DFT results

Se2TaTe2W in P3m1, neutral Ta_i defect, 24-atom cell; rev-vdW-DF2; largest displacement of a host atom 1.915 angstrom
GaN6Sc5 in Pm, neutral Ga_i defect, 24-atom cell; r2SCAN; largest displacement of a host atom 0.885 angstrom
rutile osmium(IV) oxide, neutral B_i defect, 24-atom cell; r2SCAN; largest displacement of a host atom 0.352 angstrom
Ge7Si in P-43m, neutral H_i defect, 64-atom cell; PBE; largest displacement of a host atom 0.482 angstrom